Ga-substituted polar orthorhombic HfO2 with Ga on 18.8% of cation sites and 4.69% of the O sites vacant to compensate it (zero stress, single Hf26Ga6O61 SQS, single domain, axis 1 ∥ long axis, axis 3 ∥ P (fluorite reference)) was studied in r²SCAN (remark: not checked against measurements), where its piezoelectric strain coefficient d33 equals -3.4 pm/V, its piezoelectric strain coefficient d31 equals -3.2 pm/V, its piezoelectric strain coefficient d32 equals -1.2 pm/V, its piezoelectric strain coefficient d15 equals -3.0 pm/V, its piezoelectric strain coefficient d24 equals 5.1 pm/V and its d33,f (clamped film, along c) equals -4.51 pm/V.

An In atom (bonded to 5 O; 3.63 Å from the defect) at interstitial H (charge +1; as a hydroxyl; nearest metals Zn at 2.4 Å, Zn at 2.5 Å, Zn at 2.6 Å, In at 2.8 Å and In at 3.6 Å) in In-Ga-Zn oxide (amorphous, 4:2:3 metal atomic ratio) was studied in HSE06 on r2SCAN geometries (remark: such values missed their lab check, which had only other elements; a learned potential made the glass; includes a lasting rearrangement of the glass), where its ¹¹⁵In NMR quadrupolar coupling parameter C_Q equals -134 MHz.

Within r2SCAN+rVV10, an inhibitor layer of butanethiol (bound by BuSH → C4H9S* + ½ H2) on bare Co(0001) (1.47 nm² cell) (remark: this method missed its lab check on layers' densities and losses) is found to have a reaction energy per added molecule from 4.1 to 4.8 per nm² of -1.99 eV, a reaction energy per added molecule from 4.8 to 5.4 per nm² of -1.49 eV, a reaction energy per added molecule from 5.4 to 6.1 per nm² of -1.87 eV and a reaction energy per added molecule from 6.1 to 6.8 per nm² of 0.94 eV.

Within PBEsol ΔSCF on HSE06 geometries, the mean line of the regular Ge atoms inside the Si0.75Ge0.25 in a stack of SiO2 on Si0.75Ge0.25(001) pseudomorphic to Si (remark: one small model of the interface; the alloy is an ordered stand-in) is found to have a Ge 2p core-electron binding energy shift (ΔCEBE) from gas-phase GeH4 (vacuum-level reference) to the solid (Si0.75Ge0.25 VBM reference) of -7.57 eV.